DFT results

crystal & space group & system & functional & remark & result \\
\hline
NbTa₃C₄ & R3̄m, #166 & +3% equibiaxial strain in (0001) & LDA & doubtful & energy difference ΔE with respect to the unstrained lattice 36.29 meV per atom \\
FeRuBi₂O₆ & R3, #146 & +2% equibiaxial strain in (0001) & PET-OMat-S (machine-learned potential) & - & energy difference ΔE with respect to the unstrained lattice 6.844 meV per atom; mean in-plane stress (negative in compression) 4.129 GPa \\
PtTiSi & Pnma, #62 & +1.6% equibiaxial strain in (001) & r²SCAN & - & energy difference ΔE with respect to the unstrained lattice 8.227 meV per atom; mean in-plane stress (negative in compression) 5.352 GPa \\
Al₃Zr₃C₅ & P6₃/mmc, #194 & uniaxial ε_[11̄00] = -1.5%, ε_⊥ = 0 & PET-OMat-S (machine-learned potential) & - & energy difference ΔE with respect to the unstrained lattice 3.430 meV per atom; uniaxial normal stress (compression negative) -6.053 GPa \\
GaInCu₂O₄ & C2/m, #12 & uniaxial ε_[001] = +2%, ε_⊥ = 0 & r²SCAN & - & energy difference ΔE with respect to the unstrained lattice 3.402 meV per atom; uniaxial normal stress (compression negative) 4.361 GPa \\
Co₂NiAs₂Cl₂ & Cm, #8 & [010], [001] shear strain component = +0.75% & PET-OMat-S (machine-learned potential) & - & energy difference ΔE with respect to the unstrained lattice 0.078 meV per atom; shear stress τ 0.170 GPa \\
Al₃PAs₂ & P3m1, #156 & +0.5% equibiaxial strain in (0001) & PBE+D3(BJ) & - & energy difference ΔE with respect to the unstrained lattice 0.585 meV per atom; mean in-plane stress (negative in compression) 0.848 GPa \\
In₅PAs₄ & I4̄, #82 & +1% equibiaxial strain in (001) & r²SCAN+D3(BJ)-ATM & - & energy difference ΔE with respect to the unstrained lattice 1.384 meV per atom; mean in-plane stress (negative in compression) 0.796 GPa \\
NaMgBO3 & C2/c & +1% uniaxial strain along [100] & PBEsol & - & energy difference ΔE with respect to the unstrained lattice 0.619 meV per atom; uniaxial normal stress (compression negative) 1.965 GPa \\
Ga₄TeSe₃ & P2/m, #10 & +3% equibiaxial strain in (001) & PBE+D3(BJ) & - & energy difference ΔE with respect to the unstrained lattice 13.30 meV per atom; mean in-plane stress (negative in compression) 2.657 GPa \\
Ga₂InYO₆ & Cm, #8 & [100] axis strained uniaxially by -1.2% & PBE & - & energy difference ΔE with respect to the unstrained lattice 0.735 meV per atom; uniaxial normal stress (compression negative) -1.368 GPa \\
costibite CoSbS & Pmn2₁, #31 & -3% equibiaxial strain in (100) & optB88-vdW & - & energy difference ΔE with respect to the unstrained lattice 24.58 meV per atom; mean in-plane stress (negative in compression) -7.885 GPa \\